First-principles data

Compound & Symmetry & Case & Method & Remark & Ionization potential (IP) [eV] & experiment \\
\hline
MoWSSe$_{3}$ & Pmc2$_{1}$ & two-dimensional (2D) nanosheet, 1 layer & HSE06+D3 & doubtful & 5.90 & - \\
anti-PbCl2-type rubidium telluride (010) surface & - & 11.0 Å film & DFT (PBEsol) & - & 3.28 & Rb2Te (phase not stated): ionisation energy 3.7 eV (photoemission threshold) \\
CdAuRbS$_{2}$ (001) surface & Pcca & 7.0 Å film & r2SCAN meta-GGA & - & 4.89 & - \\
AlGa$_{3}$PAs$_{3}$ (11$\bar{2}$0) surface & P3m1 & 4.0 Å film & HSE06 hybrid DFT & - & 6.10 & - \\